Calculated properties

- YHfZr (P3m1): GGA-PBEsol (remark: doubtful) electron-phonon resistivity at 300 K 79.7 μΩ-cm
- CsRbPb₂STe₂ (Cm): r²SCAN volume per atom 43.3 Å³ per atom